First-principles data

CdRh2In (space group R-3m), on the lattice of MnRh2In; r2SCAN meta-GGA; electronic density of states near the Fermi level (within about 0.4 eV): 0.326 states/eV per atom; maximum phonon frequency at Γ (simulation cell): 218.8 cm^-1
Ru₃RhSn₈ (space group #89); HSE06 hybrid DFT; electronic density of states near the Fermi level (within about 0.4 eV): 0.397 states/eV per atom
In₈SnPb (space group #12); r2SCAN+SOC; electronic density of states near the Fermi level (within about 0.4 eV): 0.445 states/eV per atom
ZrNb₃N₄ (space group #221); HSE06 hybrid DFT; electronic density of states near the Fermi level (within about 0.4 eV): 0.386 states/eV per atom
HfVB₄ (space group #47), (1,1) superlattice; TPSS; electronic density of states near the Fermi level (within about 0.4 eV): 0.384 states/eV per atom
Cd₅Sn₃Se₈ (space group #166), biaxial ε∥ = +1.5%, (0001) plane; r2SCAN+SOC; electronic density of states near the Fermi level (within about 0.4 eV): 0.137 states/eV per atom
Hf4SeS (space group Amm2); DFT (PBEsol); electronic density of states near the Fermi level (within about 0.4 eV): 0.456 states/eV per atom
Ti₃NiPd₂Ge₃ (space group #38); DFT (PBEsol); electronic density of states near the Fermi level (within about 0.4 eV): 0.660 states/eV per atom; modulus of rigidity (Hill average): 76.09 GPa; Young's modulus (Voigt–Reuss–Hill average): 198.7 GPa; maximum phonon frequency at Γ (simulation cell): 286.5 cm^-1; ΔE_mix vs. P6̄2m TiPdGe and P6̄2m TiNiGe: 2.221 meV/atom; ν (Hill average): 0.306
Ca₆PdSb₂Au₃ (space group #71); r2SCAN+D3(BJ); electronic density of states near the Fermi level (within about 0.4 eV): 0.294 states/eV per atom; ΔE_mix vs. Fm3̄m Ca₂PdAu and Fm3̄m Ca₂SbAu: 10.35 meV/atom
HfNb2Rh6Zn3 (space group Immm); HSE06 hybrid DFT; electronic density of states near the Fermi level (within about 0.4 eV): 0.432 states/eV per atom
W₂ZnO₄ (space group #227), biaxial ε∥ = -1.5%, (111) plane; r2SCAN meta-GGA; electronic density of states near the Fermi level (within about 0.4 eV): 0.395 states/eV per atom; energy relative to the unstrained structure: 1.096 meV/atom; avg. in-plane stress (+ = tension): -0.877 GPa
Ir₅Ni (space group #123); rVV10; electronic density of states near the Fermi level (within about 0.4 eV): 1.097 states/eV per atom
CaZn₂GaAl (space group #5); rVV10; electronic density of states near the Fermi level (within about 0.4 eV): 0.345 states/eV per atom
Ti6Al3CN2 (space group Cm); TASK; electronic density of states near the Fermi level (within about 0.4 eV): 0.418 states/eV per atom
Ca2ZnRu2 (space group C2/m); r2SCAN meta-GGA; electronic density of states near the Fermi level (within about 0.4 eV): 0.418 states/eV per atom; maximum phonon frequency at Γ (simulation cell): 278.4 cm^-1
Co₆Zn₃SiGe₂ (space group #65); DFT (PBEsol) (remark: doubtful: it relaxed to a cell whose proportions differ from the given one's by over 8%); electronic density of states near the Fermi level (within about 0.4 eV): 0.591 states/eV per atom; modulus of rigidity (Hill average): 72.72 GPa; Young's modulus (Voigt–Reuss–Hill average): 194.5 GPa; maximum phonon frequency at Γ (simulation cell): 354.4 cm^-1; ΔE_mix vs. P4/mmm Co₂ZnSi and P4/mmm Co₂ZnGe: 9.347 meV/atom; ν (Hill average): 0.338
BaMgGa₃ (space group #22); r2SCAN+D3(BJ)-ATM; electronic density of states near the Fermi level (within about 0.4 eV): 0.330 states/eV per atom
FePtNi2 (space group F222); TASK; electronic density of states near the Fermi level (within about 0.4 eV): 0.744 states/eV per atom; DOS spin polarization near EF: -65.08 %; maximum local spin moment: 3.379 Bohr magnetons
Hf2TaNbSiGe (space group C2/c); WC; electronic density of states near the Fermi level (within about 0.4 eV): 0.493 states/eV per atom
FeSi (space group #221); rVV10; electronic density of states near the Fermi level (within about 0.4 eV): 0.489 states/eV per atom
Hf₂VRh₉ (space group #164); DFT (PBEsol); electronic density of states near the Fermi level (within about 0.4 eV): 0.818 states/eV per atom; modulus of rigidity (Hill average): 140.7 GPa; Young's modulus (Voigt–Reuss–Hill average): 357.1 GPa; maximum phonon frequency at Γ (simulation cell): 255.2 cm^-1; ΔE_mix vs. Pm3̄m VRh₃ and Pm3̄m HfRh₃: 8.797 meV/atom; ν (Hill average): 0.269
SrRuO₄F (space group #12); r2SCAN meta-GGA; electronic density of states near the Fermi level (within about 0.4 eV): 0.326 states/eV per atom; DOS spin polarization near EF: 82.87 %; maximum local spin moment: 0.434 Bohr magnetons
Ti₃Mo₃Ge₂Si (space group #189); WC; electronic density of states near the Fermi level (within about 0.4 eV): 0.791 states/eV per atom
Ba₂SrZn (space group #35); WC; electronic density of states near the Fermi level (within about 0.4 eV): 1.196 states/eV per atom
SiC₂As₄ (space group #224); DFT-LDA; electronic density of states near the Fermi level (within about 0.4 eV): 0.746 states/eV per atom
Mo₅Sn (space group #10); DFT (PBEsol); electronic density of states near the Fermi level (within about 0.4 eV): 0.839 states/eV per atom; maximum phonon frequency at Γ (simulation cell): 272.0 cm^-1
Mg₆Ga₂N (space group #225); r2SCAN+D3(BJ); electronic density of states near the Fermi level (within about 0.4 eV): 0.368 states/eV per atom
L10 MnNi; DFT-LDA; electronic density of states near the Fermi level (within about 0.4 eV): 1.098 states/eV per atom; maximum local spin moment: 2.890 Bohr magnetons
Ti4N (space group Pm-3m); BLYP; electronic density of states near the Fermi level (within about 0.4 eV): 1.069 states/eV per atom
MgLaNi₂Ga₂ (space group #12); r2SCAN meta-GGA; electronic density of states near the Fermi level (within about 0.4 eV): 0.578 states/eV per atom
Fe₆MnPdB₄ (space group #38); HSE06 hybrid DFT; electronic density of states near the Fermi level (within about 0.4 eV): 0.262 states/eV per atom; DOS spin polarization near EF: -7.41 %; maximum local spin moment: 3.273 Bohr magnetons; ΔE_mix vs. Fmm2 Fe₃MnB₂ and Fmm2 Fe₃PdB₂: -7.687 meV/atom
Ca₄Au₄BiSb₃ (space group #215); HSE06 hybrid DFT; electronic density of states near the Fermi level (within about 0.4 eV): 0.042 states/eV per atom